Computed values

1. α-quartz SiO2 (P3221), Ge on Si's site, in its lowest form at each charge: r2SCAN (remark: not checked against measurements) minimum principal component of the elastic dipole tensor for q = 0 (positive = expansive) -0.2 eV, intermediate eigenvalue of the elastic dipole tensor in charge state 0 (positive for lattice expansion) 0.3 eV, largest principal value of the elastic dipole tensor in charge state 0 (positive for lattice expansion) 1.5 eV
2. CuAu-I ordered InGaAs2 (P-4m2), Si on In's site next to a vacancy of Ga, an ordered alloy, in its lowest form at each charge: r2SCAN (remark: not checked against measurements) algebraically smallest eigenvalue of Pij, the elastic dipole tensor, in the -1 charge state with EF at the valence-band edge (positive if the crystal expands) -16.1 eV, intermediate principal double-force moment of the defect (elastic dipole, positive = expansive), charge -1, Fermi level at the top of the valence band -10.8 eV, largest eigenvalue of the defect force-dipole tensor at charge -1, with the Fermi level at the valence band edge (positive when the defect expands the lattice) -8.1 eV
3. β-Ga2O3 (C2/m), C on O's site next to interstitial H, in its lowest form at each charge: r2SCAN (remark: not checked against measurements) algebraically smallest eigenvalue of Pij, the elastic dipole tensor, in the +1 charge state with EF at the valence-band edge (positive if the crystal expands) -1.3 eV, intermediate principal double-force moment of the defect (elastic dipole, positive = expansive), charge +1, Fermi level at the top of the valence band 12.3 eV, largest eigenvalue of the defect force-dipole tensor at charge +1, with the Fermi level at the valence band edge (positive when the defect expands the lattice) 14.1 eV
4. monoclinic HfO2 (P21/c), Zr on Hf's site, in its lowest form at each charge: DD-r2SCAN (remark: not checked against measurements) minimum principal component of the elastic dipole tensor for q = 0 (positive = expansive) 0.6 eV, intermediate eigenvalue of the elastic dipole tensor in charge state 0 (positive for lattice expansion) 0.9 eV, largest principal value of the elastic dipole tensor in charge state 0 (positive for lattice expansion) 1.1 eV